Simulation summary

NiO (100) surface, no adsorbates, ligand transfer O* + Hacac → O-H* + acac*, which hands acac to a top Ni atom (originally bonded to 5 O), simulation cell with a 1.38 nm² cross-section parallel to the surface
functional: r2SCAN+rVV10
r(O–Ni) for the newly formed bond, product: 2.12 Å
r(H–O) for the newly formed bond, product: 1.00 Å